Calculated properties

Formula	System	Theory	Remark	Log10 of the net rate per site in s⁻¹, ignoring competing reactions (150 °C)	Log10 of the net rate per site in s⁻¹, ignoring competing reactions (250 °C)	Log10 of the net rate per site in s⁻¹, ignoring competing reactions (350 °C)
amorphous HfO2 with 6.7×10¹⁴ OH/cm²	reaction O-H* + Hf(MeCp)2Me2 → O-Hf(MeCp)Me2* + MeCpH (Hf(MeCp)2Me2 = dimethylbis(methylcyclopentadienyl)hafnium) at a full inhibitor layer of acetylacetone (enol) (bound by Hacac + OH* → C5H7O2* + H2O; 3.3 per nm²), cell footprint 1.19 nm², gas pressure set to 10 Pa	transition-state theory on rev-vdW-DF2//r²SCAN+rVV10	not checked against measurements; from a constrained structure, not a true saddle; one patch of a glass that a learned potential made; the final products' energy is unknown; with estimated vibrations	-53.7	-44.0	-37.3
bare Cu(111)	reaction RuO4 → RuO3* + O* at a full inhibitor layer of butyltrihydroxysilane (bound by Si(nBu)(OH)3 → SiC4H11O3* + ½ H2; 5.4 per nm²), 1.48 nm² cell, gas at 10 Pa	transition-state theory on optB88-vdW//r²SCAN+rVV10	not checked against measurements; a higher saddle may lie on the way; from a constrained structure, not a true saddle; the inhibitors move aside, over an unknown barrier; the product can fall back, so it assumes a further step that takes 1 s; the reference layer relaxed to a lower form; with estimated vibrations	-43.3	-37.4	-33.3
amorphous SiO2 with 4.1 OH per nm²	reaction O-[C5H10F3Si]* + Ru(EtCp)2 → O-Ru(EtCp)* + [C5H10F3Si]EtCp (Ru(EtCp)2 = bis(ethylcyclopentadienyl)ruthenium) at a full inhibitor layer of (dimethylamino)dimethyl(3,3,3-trifluoropropyl)silane (bound by SiMe2(C2H4CF3)(NMe2) + H* → SiC5H10F3* + C2H7N; 2.1 per nm²), less one molecule per cell,, 1.45 nm² cell, gas at 10 Pa	transition-state theory on ωB97M-V//r²SCAN+rVV10	not checked against measurements; a higher saddle may lie on the way; an unconfirmed saddle; one patch of a glass that a learned potential made; the separated products may be too high; the slab has a lower form; with estimated vibrations	-38.0	-31.2	-26.7